DFT results

crystal, symmetry, case, functional, remark, result
Sr4Pd2Au, No. 166, R-3m order with 100% unlike pairs, MS-PBEl, -, DOS within ~0.4 eV of EF 0.553 states/eV per atom
MnPd11, No. 71, no spin, LDA, doubtful: it includes the strain energy of another functional's geometry, E − EFM (FM-initialized reference) 859.1 meV per Mn atom
NbVO5, No. 9, +1% uniaxial strain along [010], r²SCAN, -, lattice constant a 12.33 angstrom; length of lattice vector b 4.828 angstrom; lattice parameter c 5.486 angstrom; mass density 4.705 g cm⁻³; mean nearest-neighbour (NN) spacing 1.775 angstrom; minimum first-shell distance around O 1.630 angstrom
V4GaC2As, P-6m2, -, HSE06, -, calculated energy band gap 0.00 eV
PtCo3, No. 44, -, PET-OMat-S (machine-learned potential), -, formation energy -0.04 eV per atom
BaCaCdSb2, No. 36, +3% uniaxial strain along [100], M11, -, calculated energy band gap 5.01 eV
PdCuAsO, No. 129, +1.5% biaxial strain in the (001) plane, MS-B86bl, -, DOS within ~0.2 eV of EF 0.533 states/eV per atom
V4CdO10, No. 38, -, AM05, doubtful: it includes the strain energy of another functional's geometry, formation energy -2.16 eV per atom
La2Zn6SiGe, No. 38, -, PBEsol, -, volume 18.4 Å3/atom
GdAuGe, No. 194, -, PBEsol, -, mass density 11.23 g cm⁻³; mean nearest-neighbour (NN) spacing 2.741 angstrom; lattice constant a 4.382 angstrom; lattice parameter c 7.590 angstrom; ⟨d⟩ from the Au site to its 3 NNs 2.530 angstrom
Zr6PdSe2, No. 189, -, HSE06, -, "c33 198.3 GPa; c44 73.18 GPa; Hill-averaged Poisson ratio 0.283; polycrystalline longitudinal elastic wave velocity vl 5.391 km s⁻¹; speed of sound (shear waves, polycrystal) 2.967 km s⁻¹; Debye temperature ΘD from the average sound velocity 363.4 K"
Ga2O6BrCl, No. 160, -, PBEsol, without LO-TO splitting, highest-frequency Γ mode without LO–TO splitting 896 cm⁻¹
SrCaTe4, No. 125, +1.6% uniaxial strain along [110], PET-OMat-S (machine-learned potential), -, strain energy 2.132 meV per atom; uniaxial stress (tension positive) 1.256 GPa
Sr2Ni2As2N, No. 12, -, r²SCAN, -, DOS within ~0.2 eV of EF 0.572 states/eV per atom
W2MnPtNi2, No. 99, +1.6% biaxial strain in the (100) plane, PBEsol, -, lattice parameter c 11.41 angstrom; mass density 15.12 g cm⁻³; mean nearest-neighbour (NN) spacing 2.622 angstrom; minimum first-shell distance around Ni 2.614 angstrom; d_max from Ni to its first coordination shell 2.693 angstrom; strain perpendicular to the (100) plane -0.957 %
Ca2AlO4, I4/mmm, -, r2SCAN-L, -, DOS within ~0.2 eV of EF 0.923 states/eV per atom